{"compound": "F2 O1 Te1", "space_group": "P21, #4", "method": "r2SCAN+rVV10 and r2SCAN", "Froehlich coupling parameter of the electron polaron": 5.44, "stabilisation energy of the electron polaron [meV]": 284, "Fröhlich polaron coupling constant for holes": 6.85, "average energy of the polar longitudinal-optic modes [meV]": 49}
{"compound": "Co1 O4 Sn1 Zn1", "space_group": "Imma, #74", "system": "at 600 K", "method": "r2SCAN+U", "cutoff frequency for 50% of the phonon heat transport [cm⁻¹]": 61, "cutoff frequency for 90% of the phonon heat transport [cm⁻¹]": 145}